{"compound": "tetragonal BTO", "space_group": "P4mm, no. 99", "system": "magnesium at the titanium position, x_Mg = 25%", "method": "r²SCAN", "net spin moment of the cell [μB]": 2, "largest spin moment on one atom [μB]": 0.173}
{"compound": "Sc2Mn2CSi2", "space_group": "I4/mmm", "system": "neutral Sc interstitial, 35-atom cell", "method": "HSE", "remark": "doubtful", "net spin moment of the cell [μB]": 15.39}
{"compound": "lithium arsenide", "space_group": "P63/mmc, no. 194", "system": "neutral vacant arsenic site, 24-site supercell", "method": "GGA-PBEsol", "remark": "doubtful: the moment doesn't fit the electron count, so bands are partly filled on this k-mesh", "net spin moment of the cell [μB]": 0.800, "largest spin moment on one atom [μB]": 0.013}
{"compound": "Ga5Al3Se4S4", "space_group": "P3m1, no. 156", "system": "neutral antisite gallium on the sulfur sublattice (site 2 of 4), 48-site supercell", "method": "rVV10", "net spin moment of the cell [μB]": 1.001, "largest spin moment on one atom [μB]": 0.143}
{"compound": "Li4MoO5", "space_group": "P-1, no. 2", "system": "phosphorus at the oxygen position (site 2 of 5), 1/20 substitution", "method": "GGA-PBEsol", "net spin moment of the cell [μB]": 1}
{"compound": "half-Heusler TaCoSn", "space_group": "F-43m, no. 216", "system": "hafnium at the tantalum position, 1/8 substitution", "method": "SOGGA", "remark": "doubtful", "net spin moment of the cell [μB]": 0.495, "largest spin moment on one atom [μB]": 0.050}
{"compound": "CuBiMo2O8", "space_group": "P1, no. 1", "system": "neutral interstitial bismuth, 36-site supercell", "method": "optPBE-vdW", "net spin moment of the cell [μB]": 1.001, "largest spin moment on one atom [μB]": 0.676}
{"compound": "KNaTeBr6", "space_group": "P312, no. 149", "system": "neutral interstitial sodium, 27-site supercell", "method": "r²SCAN", "net spin moment of the cell [μB]": 1, "largest spin moment on one atom [μB]": 0.148}
{"compound": "In2PBi", "space_group": "I-42d, no. 122", "system": "tin at the bismuth position, 1/8 substitution", "method": "vdW-DF-C09", "remark": "doubtful", "net spin moment of the cell [μB]": 0.415, "largest spin moment on one atom [μB]": 0.084}
{"compound": "ZrBr2I2", "space_group": "P-1, no. 2", "system": "neutral interstitial copper, 30-site supercell", "method": "r2SCAN+rVV10", "net spin moment of the cell [μB]": 1, "largest spin moment on one atom [μB]": 0.281}
{"compound": "CdZn7S7Se", "space_group": "P3m1, no. 156", "system": "antimony at the selenium position, 1/4 substitution", "method": "PBEsol+D3", "remark": "doubtful: the moment doesn't fit the electron count, so bands are partly filled on this k-mesh", "net spin moment of the cell [μB]": 0.555, "largest spin moment on one atom [μB]": 0.243}
{"compound": "Rh2O3(II)-type aluminum oxide", "system": "nickel at the aluminum position, 1/16 substitution", "method": "r2SCAN+rVV10", "net spin moment of the cell [μB]": 1, "largest spin moment on one atom [μB]": 0.862}
{"compound": "LiSr2Fe2N3", "space_group": "C2/c", "system": "Co substituting for Fe, 1 in 8", "method": "r²SCAN", "net spin moment of the cell [μB]": 1, "largest spin moment on one atom [μB]": 2.565}
{"compound": "hexagonal WO3", "space_group": "P6/mmm", "system": "Ag substituting for W, 1 in 6", "method": "WC", "remark": "doubtful: the moment doesn't fit the electron count, so bands are partly filled on this k-mesh", "net spin moment of the cell [μB]": 0.680, "largest spin moment on one atom [μB]": 0.058}
{"compound": "ordered Sc0.4In0.6N", "space_group": "R3m, no. 160", "system": "neutral vacant indium site (site 1 of 3), 30-site supercell", "method": "GGA-PBEsol", "net spin moment of the cell [μB]": 3, "largest spin moment on one atom [μB]": 0.689}
{"compound": "magnesium orthosilicate", "space_group": "P-3m1, no. 164", "system": "rhenium at the magnesium position (site 1 of 2), 1/8 substitution", "method": "LDA", "net spin moment of the cell [μB]": 1, "largest spin moment on one atom [μB]": 0.838}
{"compound": "LiCu2TaSe4", "space_group": "P-42m, no. 111", "system": "tungsten at the tantalum position, 1/4 substitution", "method": "SCAN", "net spin moment of the cell [μB]": 1, "largest spin moment on one atom [μB]": 0.628}
{"compound": "Cs2NbSeCl5", "space_group": "I4mm, no. 107", "system": "bromine at the selenium position, 1/4 substitution", "method": "PBEsol+SOC", "net spin moment of the cell [μB]": 0.999, "largest spin moment on one atom [μB]": 0.663, "largest orbital moment on one atom, in size [μB]": 0.447}
{"compound": "Tl2CrFeF6", "space_group": "I4/mmm, no. 139", "system": "zinc at the thallium position, 1/6 substitution", "method": "optB88-vdW", "net spin moment of the cell [μB]": 22.92, "largest spin moment on one atom [μB]": 3.619}
{"compound": "Ag3TeSe3Br", "space_group": "R3m, no. 160", "system": "phosphorus at the selenium position, 1/12 substitution", "method": "GGA-PBEsol", "remark": "doubtful: the cell isn't fully relaxed", "net spin moment of the cell [μB]": 0.738, "largest spin moment on one atom [μB]": 0.180}
{"compound": "WCr2PtN", "space_group": "P4/mmm, no. 123", "system": "neutral vacant chromium site, 40-site supercell", "method": "r²SCAN", "remark": "doubtful", "net spin moment of the cell [μB]": 1.072}
{"compound": "SnSi11", "space_group": "P31m, no. 157", "system": "neutral vacant silicon site (site 2 of 5), 36-site supercell", "method": "GGA-PBEsol", "remark": "doubtful", "net spin moment of the cell [μB]": 0.152, "largest spin moment on one atom [μB]": 0.015}
{"compound": "chalcopyrite copper gallium disulfide", "space_group": "I-42d, no. 122", "system": "titanium at the gallium position, x_Ti = 6.25%", "method": "GGA-PBEsol", "net spin moment of the cell [μB]": 1, "largest spin moment on one atom [μB]": 0.702}
{"compound": "Cd3ZnS3Te", "space_group": "P3m1", "system": "Ga substituting for Zn, 1 in 4", "method": "r2SCAN+rVV10", "remark": "doubtful: the moment doesn't fit the electron count, so bands are partly filled on this k-mesh", "net spin moment of the cell [μB]": 0.778, "largest spin moment on one atom [μB]": 0.204}
{"compound": "elpasolite-type K2LiFeF6", "space_group": "Fm-3m, no. 225", "system": "bromine at the fluorine position, 1/24 substitution", "method": "r2SCAN+rVV10", "net spin moment of the cell [μB]": 20, "largest spin moment on one atom [μB]": 4.158}
{"compound": "K2NiF4-type Ba2ZrO4", "system": "phosphorus at the oxygen position (next to 2 Zr), 1/20 substitution", "method": "r²SCAN", "net spin moment of the cell [μB]": 1, "largest spin moment on one atom [μB]": 0.459}
{"compound": "MnCl2Br2", "space_group": "P-1", "system": "Bi substituting for Mn, 1 in 6", "method": "mTASK", "net spin moment of the cell [μB]": 14, "largest spin moment on one atom [μB]": 3.657}
{"compound": "scheelite-type ScVO4", "space_group": "I41/a", "system": "Mn substituting for V, 1 in 4", "method": "r2SCAN+rVV10", "net spin moment of the cell [μB]": 2, "largest spin moment on one atom [μB]": 1.580}
{"compound": "gray selenium", "system": "substitutional molybdenum, x_Mo = 5.56%", "method": "r²SCAN", "net spin moment of the cell [μB]": 2.023, "largest spin moment on one atom [μB]": 1.673}
{"compound": "Ag2GeS3", "space_group": "Cm, no. 8", "system": "beryllium at the germanium position, 1/6 substitution", "method": "GGA-PBEsol", "remark": "doubtful", "net spin moment of the cell [μB]": 0.191, "largest spin moment on one atom [μB]": 0.019}
{"compound": "InGa5AlAs7", "space_group": "R3m", "system": "neutral Ga vacancy (site 1 of 5), 42-atom cell", "method": "GGA-PBEsol", "remark": "doubtful: the moment doesn't fit the electron count, so bands are partly filled on this k-mesh", "net spin moment of the cell [μB]": 0.712, "largest spin moment on one atom [μB]": 0.092}
{"compound": "delta-gallium(II) selenide", "space_group": "P63mc, no. 186", "system": "cadmium at the gallium position (site 2 of 4), x_Cd = 12.5%", "method": "PBEsol+D3(BJ)", "remark": "doubtful", "net spin moment of the cell [μB]": 0.000, "largest spin moment on one atom [μB]": 0.000}